Simulation summary

HgSnSeTe (space group Amm2) was studied in rVV10, where its mean density of states in a window of roughly ±0.2 eV centred on EF equals 0.437 states/eV per atom.

AlGa₂Pt₂Sc (space group P3̄m1, No. 164) (lattice parameters set to MgScPt₂Ga₂ values) was studied in PBEsol, where its mean density of states in a window of roughly ±0.2 eV centred on EF equals 0.425 states/eV per atom.